Ca$_2$NiIrN$_2$ (No. 139) was studied in r2SCAN+rVV10, where its spectral width of the hyperbolic region equals 0.28 eV, its C* value in CIELAB colour space equals 2, its CIE L* equals 76, its a* equals -2, its CIE 1976 colour parameter b* equals 1 and its minimum plasma frequency over polarization directions equals 1.99 eV.
Within r2SCAN, SrGaAl (No. 62) is found to have a spectral width of the hyperbolic region of 0.00 eV, a C* value in CIELAB colour space of 5, a CIE L* of 81, an a* of -4, a CIE 1976 colour parameter b* of -1 and a minimum plasma frequency over polarization directions of 1.74 eV.